According to r2SCAN+rVV10, F at the coincidence interface of Mo(110) with two sheets of graphene (one solute atom per 1.12 nm², matched at 16:22 surface cells, rotated by 6.2°, graphene strained by -0.1% and -2.6%) (remark: not checked against measurements; an idealized interface, with no sites tried inside the graphene) has a surface segregation energy E_seg^surf relative to substitution in bulk Mo, solute on the Mo fracture surface (negative if bound) of -5.39 eV.
According to HISS, the V_O-N_O associate in monoclinic gallium(III) oxide (on the O site with 3 Ga neighbours at a mean 1.91 Å and the O site with 4 Ga neighbours at a mean 2.01 Å, net spin 0 μB at charge +1 and 1 μB at charge 0, in a metastable form at charge +1) (remark: one charge is never the lowest (negative U); one vibration describes it poorly; the host also self-traps holes; such values missed their lab check) has a PL band width W(0 K) for hole capture by the 0 state of 0.51 eV.
According to PBEsol (partly with r2SCAN force constants) + T-matrix and Boltzmann transport, the Fe_Zn defect in indium gallium zinc oxide in R3m (ordered model, charge +2, 4 unpaired electrons, no free-carrier scattering, 1e20 defects/cm³) (remark: the same calculation in r2SCAN missed its lab check on dopants that give free carriers; the defect's scattering is probably a little low; leaves out scattering by the defect's spin or reorientation; the real, disordered material conducts heat much less well) has a c-axis lattice thermal conductivity κ_L at 300 K of 14.6 W/(m·K).
According to r2SCAN, vacancy-assisted K migration in molybdenum mononitride in Pnma (on Mo's site, paired with a vacancy of Mo, axes b < c < a) (remark: not checked against measurements; the perfect host can distort, which makes this less sure; a structure wasn't relaxed in its final electronic state; activation energies built on it missed their lab check) has a diffusion barrier along [010] of 2.92 eV, an in-plane (100) migration barrier, upper bound of 3.44 eV, an E_m (3D), upper bound of 3.73 eV and a maximum saddle-point energy of the dopant-moving jumps, with the lowest dopant–vacancy pair as zero of 0.07 eV.
According to harmonic transition-state theory on RPBE//rev-vdW-DF2, the reaction Ni(acac)2* → Ni(acac)* + acac* on Al/Ni-terminated NiAl(110) precovered with 4.9 C2H5 per nm² (1.64 nm² cell, acac: acetylacetonate) (remark: the layer rearranges into a higher form than its reference, and a lower one may exist; getting through the layer probably has a higher barrier; DFT didn't follow the whole path; may be too fast, as any rise to the separated fragments isn't counted) has a common logarithm of the reaction probability per surface collision from the gas phase at 300 °C, layer blocking not included of -31.9.
According to transition-state theory with Eckart tunneling on CCSD(T)//ωB97X-D3(BJ), the gas-phase protolysis HfI4 + PH3 → Hf(PH2)I3 + HI (remark: the same calculation in ωB97M-V missed its lab check on rates; its basis overbinds saddles with such heavy atoms, so the barrier is probably too low) has a log10 k at 100 °C (high-pressure limit, k in cm³ molecule⁻¹ s⁻¹) of -32.5, a log10 k at 200 °C (high-pressure limit, k in cm³ molecule⁻¹ s⁻¹) of -28.3, a log10 k at 300 °C (high-pressure limit, k in cm³ molecule⁻¹ s⁻¹) of -25.5 and a log10 k at 400 °C (high-pressure limit, k in cm³ molecule⁻¹ s⁻¹) of -23.5.
At the PBEsol (partly with r2SCAN force constants) + T-matrix level, the Ni_C defect in 3C-silicon carbide in F4̄3m (charge +2, Ni relaxed off the site, like an interstitial beside a vacancy) (remark: not checked against measurements; the defect's scattering is probably a little low; a charged defect's resonance can depend on the cell's size; from a small supercell, whose images affect the defect strongly) shows a lowest resonance frequency in phonon scattering from the phase shifts, including broad resonances of 3.5 THz.
At the DD-r2SCAN level, S on As's site next to a vacancy of In in CuAu-I ordered InGaAs2 in P-4m2 (an ordered alloy, in its lowest form at each charge) (remark: the spin is unsure; not checked against measurements) shows a lowest principal value of the force dipole tensor at defect charge q = 0 (positive when it dilates the crystal) of -14.0 eV, a second-largest principal component of the elastic dipole tensor for charge state 0 (positive if the defect expands the lattice) of -9.9 eV and a largest principal value of the elastic dipole tensor in charge state 0 (positive for lattice expansion) of -3.5 eV.
At the r2SCAN ΔSCF on r2SCAN+rVV10 geometries level, a surface Ge atom (bonded to 3 Ge, and to N of the adsorbate; 0.4 Å below the adsorbate-free surface's top heavy atom) beside the adsorbed product of the step Ta(NMe2)5 → Ta(NMe2)4* + NMe2* on clean Ge(100)-p(2×2) surface with asymmetric dimers (coverage 0.78 per nm²) (remark: its lab check passed, but had no case like this; a 3p hole stands in for the 3d one; the product may have lower forms) shows an E_B(Ge 3d5/2) (adsorbate-free surface E_vac = 0, calibrated to one experimental line) of 34.01 eV, a Ge 3d5/2 core-level shift with respect to the substrate line of 0.21 eV, an initial-state contribution to the Ge 3d5/2 core-level shift relative to the substrate peak of 0.04 eV and a relaxation contribution to the Ge 3d5/2 chemical shift with respect to the substrate peak of 0.17 eV.
According to ωB97M-V//ωB97X-D3(BJ), the homogeneous gas reaction in which CoCl₂ and SiH(CH₃)₃ swap ligands to yield CoHCl and SiCl(CH₃)₃ (remark: not checked against measurements) has a 298 K reaction enthalpy of 40.1 kJ mol⁻¹, a ΔG of reaction at 100 °C and 1 bar of 38.0 kJ mol⁻¹, a ΔG of reaction at 200 °C and 1 bar of 36.7 kJ mol⁻¹, a ΔG of reaction at 300 °C and 1 bar of 35.1 kJ mol⁻¹ and a ΔG of reaction at 400 °C and 1 bar of 33.4 kJ mol⁻¹.
At the r2SCAN+rVV10 level, the reaction Al(CH3)* + 2 F* → Al vacancy + AlF2(CH3)(g) at a top Al atom (originally bonded to 6 F) on 6-coordinate surface site on α-AlF₃(011̄2) (1.92 nm² cell) (remark: not checked against measurements) shows an E_des of the etch product of 5.36 eV.
At the PBEsol level, Sb diffusion along the (112̄1)[11̄00] symmetric tilt grain boundary in hcp Ru (remark: the same calculation in r2SCAN missed its lab check) shows a ΔE_seg (reference: most stable solute site in bulk Ru, negative = segregation favored) of -0.59 eV.